| formula | space group | system | functional | remark | result |
|---|---|---|---|---|---|
| polar orthorhombic (Pca21) ZrO₂ with Ti on 6.25% of the cation sites | - | (111) film, biaxial strain ε = 0%, one quasi-random cation arrangement in a Zr₃₀Ti₂O₆₄ cell | r²SCAN+rVV10 | - | effective coordination number of Ti 5.7; mean bond length of Ti 2.006 Å; effective coordination number of Zr 6.7; mean bond length of Zr 2.143 Å; effective coordination number of O 3.4; mean bond length of O 2.131 Å |
| gaseous CCl2I2⁻ | - | doublet, anion of: dichlorodiiodomethane | ωB97X-D3(BJ) | - | I-C-I angle 108 degrees |
| HCOOH/AlN(101̄0) adsorption system with a bare substrate | - | non-dissociative adsorption, θ = 1.08 nm⁻² | r²SCAN+rVV10 | at best metastable, as a reacted form is lower in r2SCAN+rVV10 | net Bader charge on the adsorbate -0.56 e; vacuum level shift on adsorption 0.80 eV |
| Ta2N | P-31m | interstitial Cl, Cl takes a site of N and pushes that atom out, under 1 bar each of HCl and H2, if no compound forms | RPBE on rescaled r²SCAN geometries | not checked against measurements; the lowest interstitial has a host atom off its site, which may take a high barrier to reach | log10 of the solubility in Cl atoms per host atom (100 °C) -94.9; log10 of the solubility in Cl atoms per host atom (400 °C) -55.2; log10 of the solubility in Cl atoms per host atom (800 °C) -36.7 |
| the gas-phase ion-pair formation e⁻ + MePO3H2 → CH2P(O)(OH)2⁺ (rearranged) + H⁻ + e⁻ | - | parent molecule: methylphosphonic acid | CCSD(T)//ωB97X-D3(BJ) | not checked against measurements | thermochemical threshold energy at 0 K 11.93 eV |
| complex of RhH(CO)₂ with SiH₃SiH₂Cl formed when RhCl(CO)₂ and Si₂H₆ exchange ligands in the gas phase | - | calculated as a singlet | ωB97X-D3(BJ) | - | Rh-Cl distance (bond that the reaction breaks) 3.44 Å; Rh-Cl Mayer bond order (bond that the reaction breaks) 0.06; Si-H distance (bond that the reaction breaks) 2.47 Å; Si-H Mayer bond order (bond that the reaction breaks) 0.09; Rh-H distance (bond that the reaction forms) 1.59 Å; Rh-H Mayer bond order (bond that the reaction forms) 0.76 |
| surface step BHOC(CH₃)(CHC(CH₃)(O))* → BOC(CH₃)(CHC(CH₃)(O))* + H* on the Ru(101̄5) surface | - | - | r²SCAN+rVV10//rev-vdW-DF2 | not checked against measurements | reaction energy (each species adsorbed separately) -0.50 eV |
| BH₃* + F* → BH₂* + HF* over Ir(111) at an F precoverage of 7.8 per nm² | - | cell cross-section 1.03 nm^2 | rev-vdW-DF2 | this method missed its lab check on clean surfaces' barriers | activation barrier from the separately adsorbed reactants 0.59 eV; energy of the transition state less that on the clean surface, both relative to the gas 0.10 eV |
| a-InGaZnO₄ at a low density of 4.75 g/cm³ | - | O atom (bonded to 2 Ga and 1 Zn; 3.80 Å from the defect) at an O vacancy (charge +2; the missing O was bonded to 2 In, 1 Ga and 1 Zn; nearest metals Ga at 2.1 Å, In at 2.2 Å, In at 2.7 Å, Zn at 2.9 Å and Ga at 3.1 Å) | DFT (r2SCAN) | such values missed their lab check; a learned potential made the glass; includes a lasting rearrangement of the glass | quadrupole coupling C_Q of ¹⁷O 5.41 MHz; field-gradient asymmetry η 0.87 |
| polar orthorhombic (Pca21) Hf0.5Zr0.5O2 with Al on 6.25% of the cation sites, Ga on 6.25% of the cation sites and compensating vacancies on 3.12% of the O sites | - | stress-free, one quasi-random Hf14Zr14Al2Ga2O62 cell, single domain, axis 1 the long one and 3 along the polarization as counted from fluorite | DFT (LDA) | not checked against measurements | piezoelectric constant e33 -1.67 C/m²; piezoelectric constant e31 -0.98 C/m²; piezoelectric constant e32 -1.48 C/m²; piezoelectric constant e15 -0.12 C/m²; piezoelectric constant e24 0.90 C/m² |
| Si(OEt)4 adsorbed on bare TiN(100) | - | coverage 0.86 per nm², intact | rev-vdW-DF2 | the same calculation in r2SCAN+rVV10 missed its lab check | adsorption energy (negative if bound) -1.76 eV |
| a regular O atom near the interface of amorphous Al2O3 on amorphous In3GaZn2O8 | - | 3.2 Å into the amorphous Al2O3 from interface 1, total charge +1, reaction: O-H → H on another O, sought towards the channel's middle | hybrid DFT (HSE06) | one path at one site in one model; an end point may not be fully relaxed; not checked against measurements | forward barrier 0.37 eV; reverse barrier 0.13 eV; reaction energy (final less initial state) 0.24 eV |
| orthorhombic Hf₀.₅Zr₀.₅O₂ sandwiched between two TiN(111) electrodes with 5.6 extra O/nm² | - | O atom (bonded to 2 Zr at 2.05 to 2.10 Å and 1 Hf at 2.10 Å; 2.9 Å from the defect's centre; 3.6 Å into the orthorhombic Hf0.5Zr0.5O2 from the electrode's outer plane that the polarization points away from) at an O vacancy (1.3 Å outside the electrode's outer plane that the polarization points away from) in a stack | PBEsol ΔSCF on r²SCAN geometries | atoms' shifts narrowly missed their lab check; one small model of the interface; the oxide has a head-to-head domain wall | core-level O 1s binding-energy shift (relative to the same atom without the defect) -0.09 eV; initial-state part of the O 1s shift (relative to the same atom without the defect) 0.06 eV; final-state (screening) part of the O 1s shift (relative to the same atom without the defect) -0.15 eV |
| clean (111) surface of copper | - | reaction [C2H3O2]* + AlMe3 → Me* + [C2H3O2]AlMe2* (AlMe3 = trimethylaluminium) at a full inhibitor layer of acetic acid (bound by AcOH → C2H3O2* + ½ H2; 6.7 per nm²), less one molecule per cell,, surface cell area 1.48 nm², p = 10 Pa | transition-state theory on r²SCAN+rVV10 | not checked against measurements; with estimated vibrations | log10 of the net rate per site in s⁻¹, ignoring competing reactions (150 °C) 2.6; log10 of the net rate per site in s⁻¹, ignoring competing reactions (250 °C) 3.4; log10 of the net rate per site in s⁻¹, ignoring competing reactions (350 °C) 2.8 |
| (101)-oriented alpha-cristobalite SiO₂ with a surface concentration of 4.9 NH₂/nm2 | - | reaction N-H* + AlMe3 → N-AlMe2* + CH4 (first ligand exchange), slab area 1.63 nm² per cell | RPBE//r²SCAN+rVV10 | not checked against measurements; the surface is metastable, as it has a lower form | adsorption energy before reaction (negative if bound) -0.64 eV; reaction energy (from the separated reactants to the separated products) -0.88 eV; reaction energy (from the separated reactants to the separated products, at the best site found) -1.40 eV; reaction energy (from the separated reactants to the adsorbed products, before desorption) -0.72 eV; desorption energy of the gaseous product -0.16 eV |
| amorphous In-Zn-O with In:Zn = 1:2 | - | O atom (bonded to 3 In and 1 Zn; 3.39 Å from the defect) at an O vacancy holding two H (charge 0; as two H on metals; the missing O was bonded to 4 In; nearest metals In at 2.3 Å, In at 2.6 Å, In at 2.6 Å, In at 2.8 Å and Zn at 3.0 Å) | DFT (r2SCAN) | not checked against measurements; a learned potential made the glass; with the core hole its sign may differ | initial-state O 1s binding-energy shift (relative to its element's mean in the defect-free film) 0.39 eV; initial-state O 1s binding-energy shift (relative to the same atom without the defect) 0.10 eV |